| Crystal | Symmetry | System | Method | Remark | Result |
|---|---|---|---|---|---|
| BaY$_2$O$_4$ | No. 227 | neutral yttrium self-interstitial, cell size N$_{atoms}$ = 28 | HISS | - | calculated energy gap between occupied and unoccupied states 0.000 eV |
| ordered GaSe$_{0.5}$S$_{0.5}$ | - | neutral sulfur antisite on the gallium site (next to 1 Ga, 2 S and 1 Se) in a sheet, cell size N$_{atoms}$ = 32 | HSE06 | - | calculated largest E$_g$ near the Fermi energy 1.454 eV; calculated energy gap between occupied and unoccupied states 1.318 eV; M$_{tot}$ per cell 1 Bohr magnetons; largest on-site spin moment 0.426 Bohr magnetons |
| LiIr$_2$AgO$_6$ | No. 146 | neutral lithium vacancy, cell size N$_{atoms}$ = 40 | r2SCAN-L | - | electronic density of states near the Fermi level (within about 0.4 eV) 0.705 states/eV per atom |
| Rb$_4$CaCdSn$_2$ | No. 12 | - | WC | doubtful: it includes the strain energy of another functional's geometry | E$_f$ -0.17 eV/atom |
| SrCrMn₂F₈ | Cmmm | (100) facet, 3.5 Å film | r2SCAN | not the ground state | magnetic moment per atom 1.14 μ_B/atom |
| MnSnF$_6$ | No. 2 | iron-for-manganese substitution, on 1 of 4 sublattice sites | BEEF-vdW | - | M$_{tot}$ per cell 1 Bohr magnetons; largest on-site spin moment 4.593 Bohr magnetons |
| trirutile WV$_2$O$_6$ | - | (001) facet, 8.6 Å thick | HSE06 | doubtful | conduction band minimum below the vacuum level 3.08 eV |
| In4N3P | Pm | neutral P interstitial, 32-atom cell, from the pure elements | HSE06 | doubtful: it includes the strain energy of another functional's geometry | energy of formation 2.11 eV |
| BeZn$_4$S$_3$Te$_2$ | No. 160 | silver-for-zinc substitution (site 3 of 4), doped with 25% silver | r2SCANh | doubtful: a missing or small moment may come from starting with too little spin, or none | M$_{tot}$ per cell 0.000 Bohr magnetons; largest on-site spin moment 0.000 Bohr magnetons |
| Pd$_8$Sn | No. 139 | - | r2SCAN | - | a 8.368 Å; lattice parameter c 3.966 Å; ρ 11.60 g/cc; average nearest-neighbour interatomic distance 2.782 Å; average distance from Pd to its 12 nearest neighbors 2.794 Å |
| MgScS$_2$ | No. 166 | (11$\bar{2}$0) facet, 7.2 Å thick | r2SCAN | - | electronic density of states near the Fermi level (within about 0.2 eV) 0.698 states/eV per atom |
| ScSeS | No. 2 | (100) facet, 3.7 Å thick | HSE06 | - | E$_{surf}$ 0.54 J/m^2 |
| Tl$_2$O | No. 166 | neutral thallium vacancy (site 1 of 2), cell size N$_{atoms}$ = 24 | mTASK | - | M$_{tot}$ per cell 1.009 Bohr magnetons; largest on-site spin moment 0.190 Bohr magnetons |
| Rb$_2$ZnP$_2$Se$_6$ | No. 2 | antimony-for-selenium substitution (site 5 of 6), on 1 of 24 sublattice sites | PBEsol | - | M$_{tot}$ per cell 1 Bohr magnetons; largest on-site spin moment 0.289 Bohr magnetons |
| Y$_2$Ni$_3$ZnGe$_4$ | No. 115 | indium-for-zinc substitution, on 1 of 4 sublattice sites | PBEsol | - | substitutional energy 0.71 eV |
| MnNiF6 | R-3 | (11-20) surface, 12.4 Å film | HISS | - | conduction band minimum below the vacuum level 9.03 eV |
| Cd6S2SeTe3 | Cm | - | PBEsol | - | hole eff. mass (directional harmonic avg.) 0.131 m_0 |
| Bi$_2$SbAs$_5$Te$_6$ | No. 6 | - | HSE06 | - | cell volume per atom 29.3 Å³/atom |
| PrCd$_2$ | No. 191 | - | LDA (VWN) | - | electronic density of states near the Fermi level (within about 0.2 eV) 3.150 states/eV per atom; average band velocity magnitude at E$_F$ 0.907 10⁵ m/s; spin polarization around the Fermi energy 84.70 %; largest on-site spin moment 2.325 Bohr magnetons |
| NbNi | No. 123 | (110) facet, 7.6 Å thick | LDA | doubtful: it includes the strain energy of another functional's geometry | E$_{surf}$ 2.66 J/m^2 |
| Sc$_6$ZnSe$_5$ | No. 12 | - | PBEsol | - | Debye characteristic temperature from elastic data 379.1 K |
| Hf$_2$ZrIrAu$_2$Al$_3$ | No. 38 | neutral zirconium vacancy, 36-atom supercell, elemental reference states | vdW-DF-C09 | doubtful: it includes the strain energy of another functional's geometry | energy of formation 3.97 eV |
| LaIrSbO | P4/nmm | (100) surface, 8.4 Å film | r2SCAN+D3(BJ)-ATM | - | E$_{surf}$ 1.21 J/m^2 |
| La$_4$AgZn$_2$Al | No. 166 | (10$\bar{1}$0) facet, 6.1 Å thick | r2SCAN | - | E$_{vac}$ − E$_F$ 3.02 eV |